Calculated properties

DFT-r2SCAN gives NiGa$_3$ (No. 136) a ΔE$_f$ of -0.17 eV per atom.
DFT-HSE06 gives Ag$_3$Bi$_2$ (No. 12) a ΔE$_f$ of 0.11 eV per atom.
DFT-PBEsol gives TaWS$_3$Se (No. 156) (remark: doubtful: it includes the strain energy of another functional's geometry) a ΔE$_f$ of -0.97 eV per atom.
AM05 gives BeCd$_3$S$_4$ (No. 121) a ΔE$_f$ of -0.65 eV per atom.
DFT-PBEsol gives BaLa2Se3 (P-3m1) a ΔE$_f$ of -2.03 eV per atom.
PET-OMat-S (machine-learned potential) predicts that Y$_4$HfRh$_5$ (No. 123) has a ΔE$_f$ of -0.85 eV per atom.
DFT-PBEsol predicts that Fe5Co4Ni (P4/mmm) has a ΔE$_f$ of 0.00 eV per atom.
DFT-PBEsol gives Sc$_6$Bi$_2$P (No. 189) a ΔE$_f$ of -0.79 eV per atom.